Simulation summary

Crystal  Space group  System  Method  Valence band maximum below the vacuum level [eV]
cubic H6Mg2Ru(111) surface  Fm-3m  film 15.2 angstroms in thickness  PBEsol  5.34
rhombohedral CoF6Os(11-20) surface  R-3  film 13.0 angstroms in thickness  r²SCAN  6.68
trigonal CsSb2TlZn2(11-20) surface  P-3m1  film 9.0 angstroms in thickness  LDA  3.71
KNaSe2Zn  -  (001) thin film, ca. 8 Å thick, in the ordered crystal's own setting, outermost Se sites occupied by O  PBEsol  3.96
La4Bi2AsN2  C2/m  (010) surface, 8.3 Å film  PBEsol  2.59
orthorhombic Al4As3InSb2(010) surface  Imm2  film 8.4 angstroms in thickness  r²SCAN  5.13
monoclinic CdHg2Te3(010) surface  Cc  film 20.7 angstroms in thickness  PBEsol  4.89
CaO2  Pna21  (010) surface, 5.4 Å film  SCAN  3.34
BiTe2  C2/m  sheet, 2 layers  r2SCAN+rVV10  4.71
monoclinic ordered GeS0.25Se0.75  P21/m  nanosheet, 3 monolayers  sX-LDA  5.17
tetragonal ordered SrSe0.8Te0.2(001) surface  I4/m  film 6.3 angstroms in thickness  HSEsol  5.17
tetragonal Al2GaN3(100) surface  I-4m2  film 7.8 angstroms in thickness  r²SCAN  5.65
trigonal CuGaTe2(11-20) surface  P3m1  film 8.5 angstroms in thickness  mBEEF  4.94
monoclinic CuLaSrTe3(010) surface  P21/m  film 4.4 angstroms in thickness  r2SCAN+D3(BJ)-ATM  5.08
tetragonal FrNa2S4Sb(100) surface  I-42m  film 3.7 angstroms in thickness  HSE06  6.28
Ag2Cl3Rb  -  (010) thin film, ca. 8 Å thick, in the ordered crystal's own setting, outermost Ag sites occupied by Cu  HSE06  5.42
rhombohedral CdO3Sn(11-20) surface  R3c  film 11.1 angstroms in thickness  r2SCAN+D3(BJ)-ATM  6.74
Na5BrI4  I4/mmm  (110) surface, 12.7 Å film  HSE06  6.70
orthorhombic AlCrSe3  Cmc21  nanosheet, 1 layer thick  MVS  6.41
orthorhombic Cs2PdS2(010) surface  Immm  film 18.4 angstroms in thickness  HSE06  4.33
orthorhombic BiInO4(010) surface  Cmmm  film 10.6 angstroms in thickness  r2SCAN+D3(BJ)-ATM  7.67
orthorhombic Cl3MnTl(010) surface  Pnma  film 3.8 angstroms in thickness  HSE06  7.42
tetragonal AlMg2NaS4(100) surface  I-42m  film 9.0 angstroms in thickness  HSE06  6.63
monoclinic Ba2HPPd(100) surface  P21/m  film 13.0 angstroms in thickness  LDA  1.98